Simulation summary

[GGA-PBEsol] MnCoPtAl (space group F-43m), (110) surface, 6.3 Å film: density of states N(E) averaged over approximately E_F ± 0.2 eV = 0.793 states/eV per atom, maximum local spin moment = 3.628 Bohr magnetons
[GGA-PBEsol] Ba2CaPd3Bi4 (space group P-4m2), neutral V_Bi (site 3 of 3), 30 atoms per supercell: density of states N(E) averaged over approximately E_F ± 0.4 eV = 0.492 states/eV per atom
[HSE] La2Fe2GeSi (space group P4mm), neutral V_Fe, 24-atom cell, chemical potentials of the pure elements (remark: doubtful: it includes the strain energy of another functional's geometry): formation energy = -0.04 eV
[vdW-DF2] Mg2PdSn2 (space group I41/amd), (001) surface, 14.7 Å film: density of states N(E) averaged over approximately E_F ± 0.2 eV = 0.444 states/eV per atom
[r²SCAN] Nb2Rh (space group I4/mcm), (101) surface, slab thickness = 6.0 Å: work function = 4.28 eV
[r²SCAN] TaRh3, film, in (111) orientation,, ~11 Å thick, outermost Rh replaced by Pd: work function = 5.08 eV
[GAM] InGa3PAs3 (space group P3m1), S_P, site fraction 1/4: substitution energy E_sub = 0.01 eV
[HSE] Hg2MgO3 (space group Cmc21): theoretical band gap = 0.90 eV
[r²SCAN] BaSr3Zn3F14 (space group P31m): crystal density = 4.894 g cm⁻³, mean NN distance = 2.158 Å, a = 6.825 Å, cell parameter along the c axis = 7.254 Å, average distance from Sr to its 9 nearest neighbors = 2.600 Å, average distance from Ba to its 9 nearest neighbors = 2.656 Å
[PET-OMat-S (machine-learned potential)] YGaAl2N4 (space group Pm), Pb_Ga, site fraction 1/4: substitution energy E_sub = 3.50 eV
[HSE] Hg5SeTe4 (space group Cm), (010) surface, slab thickness = 6.8 Å: theoretical minimum direct energy gap = 1.346 eV
[GGA-PBEsol] YRu4Sn6 (space group I-42m), (001) surface, slab thickness = 9.8 Å: work function = 4.71 eV
[r²SCAN] fluorite-type PtSn2 (space group Fm-3m), Ti substituting for Sn, 1 in 16 (remark: doubtful): substitution energy E_sub = -1.05 eV
[GGA-PBEsol] V2CrMo3Mn6 (space group I4mm): volume = 12.1 Å^3/atom
[HISS] Pd8Te, film, in (110) orientation,, ~12 Å thick, outermost Pd replaced by Pt: theoretical band gap = 0.00 eV
[r2SCAN+D3(BJ)] GeSeTe (space group P3m1): density of states N(E) averaged over approximately E_F ± 0.2 eV = 0.496 states/eV per atom, mean carrier speed at the Fermi energy = 5.680 10⁵ m/s
[SG4] Pd8AuSn2 (space group Immm), (001) surface, slab thickness = 6.0 Å: work function = 4.82 eV
[PBEsol+DMFT] TaPdNiTe3 (space group P21/m), 2D sheet, layer number N = 1: largest persistent d-electron local moment in the paramagnet = 0.052 Bohr magnetons, largest instantaneous d-shell moment m_inst = 0.979 Bohr magnetons, effective mass enhancement = 1.092
[r²SCAN] Sc3GaAl2N6 (space group Cm): a = 11.39 Å, unit-cell parameter b = 3.357 Å, cell parameter along the c axis = 7.697 Å, β (conventional cell) = 96.48 °
[HSE] Ge5Si2 (space group Imma), neutral Ge vacancy (site 1 of 3), 28-atom cell: theoretical HOMO-LUMO gap = 0.000 eV
[r²SCAN] TaWS3Te, 2D sheet: density of states N(E) averaged over approximately E_F ± 0.4 eV = 0.474 states/eV per atom
[GGA-PBEsol] PbGeP2O8 (space group C2/c), neutral P_Ge, 48-atom cell, chemical potentials of the pure elements: formation energy = 2.30 eV
[r²SCAN] Sr2CeO4 (space group Pbam), (100) surface, slab thickness = 9.1 Å: theoretical minimum direct energy gap = 2.336 eV
[HSE] Ir5Pt (space group Cmmm), (100) surface, slab thickness = 7.7 Å (remark: doubtful: it includes the strain energy of another functional's geometry): specific surface energy = 3.20 J/m2